Simulation summary

Ga32SiBi16P15 in P-4, no spin / r²SCAN+rVV10 / theoretical density: 6.28 g/cm^3 / crystal binding energy relative to isolated atoms: 3.24 eV atom⁻¹ / electronic DOS g(EF): 0.124 per eV per atom